First-principles data

r2SCAN with hybrid band edges run on GaN with a Ta0.7Si0.3O2.35 overlayer (remark: a learned potential made the glass) finished: valence-band offset (GaN minus Ta0.7Si0.3O2.35) = 1.58 eV
r2SCAN with HSE06 band edges run on Y on top of HfO2 (remark: a learned potential made the glass; doubtful) finished: p-SBH = 4.56 eV
r2SCAN+rVV10 with HSE06 band edges run on I41/amd YSi2(001) on C2/m BiSe2(100) (remark: this method failed a lab check: a barrier's change between two metals on one substrate) finished: p-SBH = 0.426 eV
r2SCAN with HSE06 band edges run on CoW on top of SiO2 (remark: a learned potential made the glass; doubtful) finished: p-SBH = 4.87 eV
r2SCAN with HSE06 band edges run on Mo3Y on top of Al2O3 (remark: a learned potential made the glass; doubtful) finished: p-SBH = 4.82 eV
r2SCAN with HSE06 band edges run on Fe3V on top of HfO2 (remark: a learned potential made the glass; doubtful) finished: p-SBH = 3.85 eV
r2SCAN with hybrid band edges run on 4H-SiC with a Hf0.9Mg0.1O1.9 overlayer (remark: a learned potential made the glass) finished: valence-band offset (4H-SiC minus Hf0.9Mg0.1O1.9) = 2.11 eV
r2SCAN with HSE06 band edges run on SnZr on top of Al2O3 (remark: a learned potential made the glass; doubtful) finished: p-SBH = 4.33 eV